Computed values

Q: What does r2SCAN meta-GGA give for Mg on Hf's site next to Sc on Hf's site in HfO2 (space group Pca21)?
A: The metastable ε(1-/2-) − E_v is 0.90 eV and the metastable ε(2-/3-) − E_v is 0.71 eV.

Q: What does HSE06 hybrid DFT give for zirconium-site lanthanum next to hydrogen at an interstitial site in baddeleyite (ZrO2)?
A: The metastable ε(0/1-) − E_v is 5.07 eV, the metastable E_c − ε(0/1-) is 0.14 eV, the metastable ε(1-/2-) − E_v is 3.21 eV and the metastable E_c − ε(1-/2-) is 2.00 eV.

Q: What does HSE06 hybrid DFT give for oxygen-site fluorine next to hafnium-site strontium in HfZrO4 (space group Pc, No. 7) (ordered alloy structure) (remark: the host may rearrange around F_O–Sr_Hf(+1))?
A: The metastable ε(1+/0) − E_v is 1.31 eV and the metastable E_c − ε(1+/0) is 4.27 eV.

Q: What does r2SCAN meta-GGA give for a substitutional bismuth impurity next to oxygen at an interstitial site in diamond-cubic Ge (remark: the host may rearrange around Bi_Ge–O_i(-1))?
A: The metastable ε(0/1-) − E_v is 0.19 eV.

Q: What does HSE06 hybrid DFT give for a missing oxygen atom next to hydrogen at an interstitial site in α-Al2O3?
A: The metastable ε(2-/3-) − E_v is 7.81 eV and the metastable E_c − ε(2-/3-) is 0.30 eV.

Q: What does PBE0 give for oxygen-site nitrogen next to a missing lanthanum atom in A-type La2O3 (remark: the host may rearrange around N_O–v_La(0))?
A: The metastable ε(0/1-) − E_v is 3.12 eV.

Q: What does r2SCAN meta-GGA give for tellurium-site arsenic next to a missing cadmium atom in zincblende CdTe (space group F-43m, No. 216) (remark: the host may rearrange around As_Te–v_Cd(0); As_Te–v_Cd can rearrange into a lower defect)?
A: The metastable ε(1+/0) − E_v is 0.35 eV.

Q: What does r2SCAN meta-GGA give for a hafnium–oxygen divacancy in zircon-type HfSiO4 (remark: the host may rearrange around v_Hf–v_O(+2))?
A: The metastable ε(2+/1+) − E_v is 0.20 eV.

Q: What does HSE06 hybrid DFT give for aluminum-site beryllium next to nitrogen-site carbon in wurtzite AlN (space group P63mc, No. 186) (remark: Be_Al–C_N(+6) can rearrange into a lower defect; Be_Al–C_N(+6) may not be converged)?
A: The metastable ε(6+/5+) − E_v is 0.52 eV and the metastable E_c − ε(6+/5+) is 5.08 eV.

Task: estimate the HSE06 hybrid DFT result for a missing nitrogen atom in sinoite (Si2N2O) (remark: v_N(+3) can rearrange into a lower defect; v_N can rearrange into a lower defect).
Answer: metastable ε(3+/2+) − E_v 0.88 eV and metastable E_c − ε(3+/2+) 5.73 eV

Q: What does r2SCAN meta-GGA give for silicon-site titanium next to a missing nitrogen atom in β-Si3N4?
A: The metastable ε(3+/2+) − E_v is -0.15 eV and the metastable ε(2+/1+) − E_v is -0.55 eV.

Task: estimate the HSE06 hybrid DFT result for carbon-site boron next to carbon-site fluorine in 4H-SiC (space group P63mc, No. 186).
Answer: metastable ε(2+/1+) − E_v 1.60 eV, metastable E_c − ε(2+/1+) 1.54 eV, metastable ε(1+/0) − E_v 1.31 eV and metastable E_c − ε(1+/0) 1.83 eV

Task: estimate the r2SCAN meta-GGA result for Al on Si's site next to interstitial K in alpha-quartz SiO2 (space group P3221) (remark: the host may rearrange around Al_Si–K_i(-2); some electrons of Al_Si–K_i(-2) may be the host's own).
Answer: metastable ε(1-/2-) − E_v 5.13 eV

Task: estimate the HSE06 hybrid DFT result for Zn on Ga's site next to interstitial Ga in wurtzite GaN (space group P63mc) (remark: Zn_Ga–Ga_i(0) has rearranged away from the named sites).
Answer: metastable ε(1+/0) − E_v 2.69 eV and metastable E_c − ε(1+/0) 0.51 eV

Q: What does HSE06 hybrid DFT give for an oxygen divacancy in ZrSiO4 (space group I41/amd, No. 141)?
A: The metastable ε(0/1-) − E_v is 5.85 eV, the metastable E_c − ε(0/1-) is 0.60 eV, the metastable ε(1-/2-) − E_v is 5.84 eV and the metastable E_c − ε(1-/2-) is 0.61 eV.